Calculated properties

1. porous carbon-doped oxide (SiCOH) with a methyl-to-silicon ratio of 2:3 (Si$_{27}$C$_{18}$O$_{45}$H$_{54}$ supercell), reaction Si-O + HF → Si-F + H-O of one molecule with one Si-O bond, one bond chosen as representative, 1.62 Å long, coordination 3 O + 1 C at the attacked Si and 2 Si at the leaving O, angle at that O 139°: rev-vdW-DF2 on r2SCAN+rVV10 geometries (remark: the same calculation in r2SCAN+rVV10 missed its lab check on reaction energies; the glass is a bond-switching model) E(product) − E(empty glass) − E(free molecule) -0.25 eV
2. cleavage of one H atom from adsorbed SiH$_2$Cl to form SiHCl* and H* on the Sc/Si termination of ScSi(010) (axes chosen so that c < a < b): RPBE//rev-vdW-DF2 (remark: not checked against measurements) surface reaction energy ΔE, each adsorbate in its own cell -0.02 eV
3. amorphous SiO2 with 4.1 OH per nm², reaction O-SiH(NMe2)2* → O-SiH2(NMe2)* + MeN=CH2 (β-hydride elimination; following O-H* + SiH(NMe2)3 → O-SiH(NMe2)2* + HNMe2; the grafted Si is bonded to one O of the surface), 1.45 nm² cell: ωB97M-V//r2SCAN+rVV10 with a CCSD(T) cluster correction (remark: not checked against measurements; one patch of a glass that a learned potential made) E$_{rxn}$ to fully separated products 2.21 eV, reaction energy with products still adsorbed 1.49 eV, energy cost of desorbing the gaseous product from the surface 0.72 eV
4. acac* + CH$_3$CH$_2$OH* → Hacac* + CH$_3$CH$_2$O* on Mo(110), Hacac: acetylacetone (enol), acac: acetylacetonate: RPBE//rev-vdW-DF2 (remark: not checked against measurements) surface reaction energy ΔE, each adsorbate in its own cell -0.14 eV
5. (01$\bar{1}$2) InF$_3$, ligand transfer F* + Hacac → acac* + HF, which hands acac to a top In atom (originally bonded to 6 F), surface unit cell of 1.17 nm²: HSE06-D3(BJ)//r2SCAN+rVV10 (remark: not checked against measurements; the product has a lower form) ΔE (separated reactants → separated products) 0.36 eV, desorption energy of the gaseous reaction product 1.04 eV
6. clean W(110), reaction [C4H10O3P]* + MoCl5 → Cl* + [C4H10O3P]MoCl4* at a full inhibitor layer of butylphosphonic acid (bound by BuPO3H2 → PC4H10O3* + ½ H2; 5.4 per nm²), less one molecule per cell,, 1.48 nm² surface unit cell: r2SCAN+rVV10 (remark: not checked against measurements; the reference layer relaxed to a lower form) reaction energy to the adsorbed products, relative to the separated reactants -3.29 eV
7. *CH$_3$CHC → *CH$_2$CHC + *H over Ru(10$\bar{1}$5): r2SCAN+rVV10//rev-vdW-DF2 (remark: not checked against measurements) surface reaction energy ΔE, each adsorbate in its own cell -0.66 eV
8. reaction Al(CH3)3F* → Al(CH3)3* + F* on Al-terminated RuAl(100) precovered with 16.7 F per nm², 1.07 nm² surface supercell: optB88-vdW//rev-vdW-DF2 (remark: this method puts whole depositions too far uphill; the surface itself rearranges; an adsorbed state may be short-lived; the search may have missed a lower arrangement of the layer) surface reaction energy ΔE, each adsorbate in its own cell 0.06 eV